Simulation summary

## PbCu2 [I4/mmm]
EAM (force field) results
VRH shear modulus G: 22.47 GPa
Young's modulus (Voigt–Reuss–Hill average): 61.91 GPa
elastic stiffness coefficient c11: 107.7 GPa
elastic stiffness coefficient c12: 72.23 GPa
elastic stiffness coefficient c13: 73.44 GPa
elastic stiffness coefficient c33: 106.0 GPa

## Bi2GeTe4, two-dimensional crystal, uniaxial strain ε_yy = +1%, y in-plane and ⊥ shortest lattice vector
HSE06@PBE results
remark: doubtful
valence band maximum below the vacuum level: 4.87 eV

## CsSbP2O8 [P-3], -0.8% uniaxial strain along [0001]
optB88-vdW results
calculated bandgap energy: 2.50 eV

## CGePb2 [P3m1, #156]
PET-OMat-S (machine-learned potential) results
frequency of the lowest Γ-point optical mode (negative values denote imaginary frequencies): 38.94 1/cm